First-principles data

Sn3Se4S2, freestanding sheet by r2SCAN => conduction band minimum below the vacuum level 5.20 eV
ordered Nb0.5Ta0.5Mo (#225), -1% biaxial strain parallel to (001) by SevenNet-0 (machine-learned potential) => cell volume per atom 16.9 Å³/atom
La2Ti3AuSi4 (#115) by SevenNet-0 (machine-learned potential) => elastic stiffness c44 37.75 GPa
NiAl2 (#164), -2.4% strain along [0001], no Poisson relaxation by r2SCAN (remark: doubtful) => average Fermi velocity 6.303 10⁵ m/s